1. H-covered GaN(0001) with a 2×2 N-adatom reconstruction, neutral Ca atom on Ga's site, 1.05 nm² surface cell: r2SCAN+rVV10 (remark: includes a rearrangement of the surface; the polar slab has an unscreened field) mean length of the Ca atom's bonds to the host (in the top atomic layer (a covered site)) 2.24 Å